First-principles data

When a wurtzite Al$_{0.67}$Sc$_{0.33}$N(0001) film sandwiched between two Pt(111) electrodes under short-circuit boundary conditions (8 cation planes thick, ordered alloy with zigzag chains of the rarer cation, fcc Pt strained to fit the film, abrupt single-domain model, polarized from bottom to top, with one N moved from the film's outermost layer into the electrode at the bottom interface, one per 55 Å², neutral cell) is calculated with PBEsol with a finer k-mesh on r²SCAN+rVV10 geometries (remark: not checked against measurements; an electrode reconstructed), the film-to-electrode N transfer energy ΔE is 1.89 eV.